Simulation summary

an Al13Mo5(31-3) slab in C2/m was studied in r2SCAN meta-GGA, where its γ_surf equals 1.84 J/m2. Within r2SCAN meta-GGA, Ru3B in P6322 is found to have a heat of formation of 0.17 eV atom⁻¹. Within r2SCAN meta-GGA, the (01-11) surface of YAl2Si2 in P-3m1 is found to have a work function φ of 3.48 eV. Within r2SCAN+rVV10, La16BaAs15 in Fm-3m (without spin polarization) is found to have a volume per atom of 26.3 Å^3/atom. CoFeB8 in P2/m was studied in r2SCAN meta-GGA, where its decomposition energy ΔE_d (compound minus competing phases) equals 50 meV/atom. a V2SiO4(310) slab in Fd-3m was studied in r2SCAN+U, where its γ_surf equals 1.99 J/m2. a ramsdellite-type titanium(IV) oxide(102) slab was studied in r2SCAN meta-GGA, where its γ_surf equals 0.72 J/m2. Experimentally, TiO2 (rutile, P42/mnm) has a mean surface energy of 2.2 J/m² (anhydrous surface). Within r2SCAN meta-GGA, Hf10InLa6Se6S20 in C2/m is found to have an incompressibility of 34 GPa. Mo2CaO7 in P21 was studied in r2SCAN meta-GGA, where its depth of the hole polaron level equals 1.76 eV, its hole self-trapping energy equals 0.80 eV and its O-site self-trapped hole (STH) level above the valence band edge equals 1.76 eV. a GaErS3(010) slab in Ama2 was studied in r2SCAN+rVV10 (remark: 4f levels left out), where its ionization potential equals 7.10 eV. Within r2SCAN meta-GGA, Al2Tc in I4/mmm is found to have a total magnetic moment per atom of 0.27 μB/atom. A neutral vacant Pt site in In5Pt3 in I4/m was studied in r2SCAN meta-GGA, where its change in total supercell magnetisation on introducing a vacancy equals 0.00 Bohr magnetons. Within r2SCAN meta-GGA, the (210) surface of K3TaO4 in Pmn21 is found to have a γ_surf of 0.37 J/m2. Gd3Sb5O12 in I-43m was studied in r2SCAN meta-GGA (remark: the magnetic order is undecided), where its maximum local magnetic moment equals 6.85 Bohr magnetons, its spontaneous magnetization equals 0.25 T and its E(lowest non-FM order) − E(FM) equals -1 meV per magnetic atom. Within r2SCAN+U, LiNi12IrO14 in R-3 is found to have a volume per atom of 9.2 Å^3/atom. Within r2SCAN meta-GGA, Fe8LaCa3As8 in C2/m is found to have a total magnetic moment per atom of 0.01 μB/atom. RhMg2N2 in I4/mmm was studied in r2SCAN meta-GGA, where its maximum local magnetic moment equals 0.70 Bohr magnetons, its spontaneous magnetization equals 0.00 T, its modulus of the electron spin polarization P(E_F) equals 0.00 % and its E(lowest non-FM order) − E(FM) equals -134 meV per magnetic atom. SnZnMgO4 in P4122 was studied in r2SCAN+U, scaled to measurement, where its r2SCAN+U-derived photon energy of Mn(II) emission equals 2.54 eV. Within r2SCAN meta-GGA, Hf3CsN4 in R-3m is found to have a density of 10.51 g/cm^3, a crystal binding energy relative to isolated atoms of 6.42 eV atom⁻¹ and a total DOS at the Fermi energy of 0.183 per eV per atom. Within r2SCAN meta-GGA, FeNi2Te4 in C2/m is found to have a heat of formation of -0.13 eV atom⁻¹. InGd3S6 in Pnnm was studied in r2SCAN meta-GGA, where its incompressibility equals 83 GPa. Within r2SCAN meta-GGA, the (001) surface of Lu20Pa3HfZrAl15C32 in P1 (remark: on the LuAl7 side of (001), C next to Lu, H to C and Lu) is found to have a r2SCAN CH4* dissociation barrier of 1.24 eV, an activation barrier E_a for dissociative adsorption of CH4(g) calculated with the r2SCAN functional of 0.95 eV and a r2SCAN transition-state energy for CH4 dissociation of 0.95 eV. Within HSE06 hybrid DFT, NbLi2NaSi4O12 in P21 is found to have a calculated E_gap of 6.02 eV. Within r2SCAN+rVV10, RhLi2Na4Sb4 in P4/mnc is found to have a total magnetic moment per atom of 0.00 μB/atom.